| compound | space group | case | experimental value | functional | remark | result |
|---|---|---|---|---|---|---|
| cobalt(II) bromide | - | 2D form | - | MS2 | - | VBM depth below vacuum 6.49 eV |
| Lu2ScAlO6 | P4/mmm | - | - | SevenNet-0 (machine-learned potential) | without LO-TO splitting | highest optical phonon frequency at Γ 843 cm^-1 |
| ZrSeTe | - | 2D form, uniaxially strained in-plane by -0.8%, normal to a shortest lattice vector | - | PBEsol | doubtful | vacuum work function 4.97 eV |
| LiC | Immm | - | - | PBE | - | lowest optical phonon frequency at Γ (imaginary shown as negative) 287.4 cm^-1 |
| Al3GaO6 | Cm | +4.5% (010) biaxial strain | - | r²SCAN | without LO-TO splitting | highest optical phonon frequency at Γ 759 cm^-1 |
| BaSrZr2O6 | P4/mmm | - | - | PBEsol | - | calculated E_g^dir 3.434 eV |
| MgSnO2 | P4mm | on the lattice of CdSnO2 | - | LDA (VWN) | - | electron band mass 0.53 m₀ |
| HfTiSi2 | Cmmm | - | - | LAK | - | density of states N(E) averaged over approximately E_F ± 0.2 eV 0.469 states/eV per atom |
| BST50 | Fm-3m | +2.4% biaxial strain parallel to (001), zero out-of-plane strain | - | PBEsol | doubtful | directional harmonic mean hole mass ⟨1/m_h*⟩⁻¹ 1.179 m₀ |
| AsGa2AlSb4 | P-4m2 | - | - | PBEsol | without LO-TO splitting | highest optical phonon frequency at Γ 314 cm^-1 |
| Ta5NbSb2 | P-4m2 | - | - | LAK | - | calculated band gap E_g 0.00 eV |
| LiNa2CuTe2 | P-6m2 | - | - | PBEsol | - | modulus of rigidity (Hill average) 17.70 GPa; Hill-averaged Young's modulus 44.16 GPa; second-order elastic constant C11 84.62 GPa; second-order elastic constant C12 32.12 GPa; second-order elastic constant C13 14.36 GPa |
| YNbO4 | P21 | at 6 GPa | YNbO4 (β-fergusonite, C2/c) at ambient pressure: density = 5.57 g/cm³ (calculated from cell) | PBEsol | - | lattice constant a 5.085 angstrom; b-axis lattice constant 5.153 angstrom; lattice constant c 5.198 angstrom; volumetric mass density 6.043 g/cm^3; mean NN distance 2.028 angstrom; shortest O–X distance (X in the first shell) 1.981 angstrom |
| RuNiGe2 | Pmn21 | at 10 GPa | - | PBEsol | - | volume 13.2 A^3/atom |
| Al4P3As | Amm2 | - | - | r²SCAN | - | volume 21.1 A^3/atom |
| AlTa2C3 | Cmcm | - | - | PBEsol | - | density of states N(E) averaged over approximately E_F ± 0.4 eV 0.198 states/eV per atom |